First-principles data

According to ωB97X-D3(BJ), gaseous Sb(NEtMe)2(OH)⁺ (doublet, cation of: bis(ethylmethylamido)(hydroxo)antimony) has a highest Hirshfeld spin population on one ethylmethylamido ligand of 0.93 and a Hirshfeld spin population on the hydroxo ligand of 0.00.